hydroxylated (101) face of α-cristobalite SiO2 with 4.9 OH nm⁻² present as single silanols, band of the Si-O stretch of OH bonded to Si (mixed with the bend of OH bonded to Si; motion of the slab's own bonds; the lower in wavenumber of 2 such; one mode per cell) at the reacting site before the step O-MoOCl3* + H2S → O-MoOCl2(SH)* + HCl (earlier: MoOCl4 binds at O-H and loses Cl as HCl), A_cell = 1.6 nm²; r2SCAN+rVV10 (remark: less sure, as it couples to atoms that were held); portion of the band attributable to the stated motion: 43 %